First-principles data

At the DFT (r2SCAN) level, BiPtO [P4/nmm, #129] shows a net magnetic moment μ of 0.00 μB per atom.

According to DFT (r2SCAN), YPb₃ [I4/mmm, #139] has a net magnetic moment μ of 0.00 μB per atom.

According to r2SCAN+rVV10, BPH₄ [Pmmn, #59] has a net magnetic moment μ of 0.00 μB per atom.

According to rev-vdW-DF2, SbS₂ [P-3m1, #164] has a net magnetic moment μ of 0.00 μB per atom.

At the DFT (r2SCAN) level, CdZnSb₃As [P2₁/c, #14] shows a net magnetic moment μ of 0.00 μB per atom.

According to DFT (r2SCAN), BaMg₂Si₂O₇ [C2/c, #15] has a net magnetic moment μ of 0.00 μB per atom.

According to r2SCAN+rVV10, AgBi₈Cu₇O₈Se₂S₆ [Pmm2, #25] has a net magnetic moment μ of 0.00 μB per atom.

According to vdW-DF-cx, Na₅Ca₂LaN₂ [P-3m1, #164] has a net magnetic moment μ of 0.00 μB per atom.

At the DFT (r2SCAN) level, CaLaSiI₃ [P-3m1, #164] shows a net magnetic moment μ of 0.00 μB per atom.

According to DFT (PBEsol), YZrRu [Pnma] has a net magnetic moment μ of 0.00 μB per atom.

At the DFT (r2SCAN) level, VRu₂Rh₈Ir [I4/mmm, #139] shows a net magnetic moment μ of 0.00 μB per atom.

According to PBE0, ScHf₂TaO₈ [Immm, #71] has a net magnetic moment μ of 0.00 μB per atom.

According to r2SCAN+rVV10, LiW2O4I2Br3 [C2/c] has a net magnetic moment μ of 0.00 μB per atom.

At the hybrid DFT (HSE06) level, HfW₂Be₂C₄ [P-3m1, #164] shows a net magnetic moment μ of 0.00 μB per atom.

According to DFT (r2SCAN), Rb₂K₃TlCd₂Ga₂Se₈ [P2₁, #4] has a net magnetic moment μ of 0.00 μB per atom.

According to vdW-DF-cx, rhombohedral Bi₂Te₃ [R-3m, #166] has a net magnetic moment μ of 0.00 μB per atom.

At the optB86b-vdW level, Sc2Ti [P6/mmm] shows a net magnetic moment μ of 0.00 μB per atom.

According to DFT (r2SCAN), SrMg₂Cd₃ [P6/mmm, #191] has a net magnetic moment μ of 0.00 μB per atom.

At the DFT (r2SCAN) level, Sn₁₆O₃₁ [Fmm2, #42] shows a net magnetic moment μ of 0.00 μB per atom.

According to DFT (r2SCAN), Mo₃Fe₂GaN [Fd-3m, #227] has a net magnetic moment μ of 0.00 μB per atom.

Experiment gives Mn3O4 (I41/amd) a saturation moment per atom of 0.264 μB (body-centred tetragonal, 0 K). At the r2SCAN+U level, Mn3O4 [I41/amd] shows a net magnetic moment μ of 0.00 μB per atom.

At the hybrid DFT (HSE06) level, GeB₄O₇ [Pmn2₁, #31] shows a net magnetic moment μ of 0.00 μB per atom.

At the DFT (r2SCAN) level, Ta₃W₂B₁₂ [P6/mmm, #191] shows a net magnetic moment μ of 0.00 μB per atom.

According to DFT (r2SCAN), Sc₂Mg₆N [P-31m, #162] has a net magnetic moment μ of 0.00 μB per atom.

At the r2SCAN+rVV10 level, ScBeAsS [P3m1] shows a net magnetic moment μ of 0.00 μB per atom.

According to DFT (r2SCAN), PbNd3MgSb3O14 [R-3m] (remark: 4f moments left out) has a net magnetic moment μ of 0.00 μB per atom.

According to DFT (r2SCAN), Zr₂S₃Cl [R-3m, #166] (remark: the magnetic order is undecided) has a net magnetic moment μ of 0.00 μB per atom.

According to DFT (r2SCAN), beta-HfB₂O₅ has a net magnetic moment μ of 0.00 μB per atom.

According to hybrid DFT (HSE06), Na₄Li₂Lu₄O₉ [P2₁/m, #11] has a net magnetic moment μ of 0.00 μB per atom.

According to r2SCAN+rVV10, Ba14CoHf12TaO42 [P3m1] has a net magnetic moment μ of 0.00 μB per atom.

According to hybrid DFT (HSE06), CsZr₂Ti₃NbO₁₃ [P2₁/m, #11] has a net magnetic moment μ of 0.00 μB per atom.

At the DFT (r2SCAN) level, RbPbNb3MoO12 [R3m] shows a net magnetic moment μ of 0.00 μB per atom.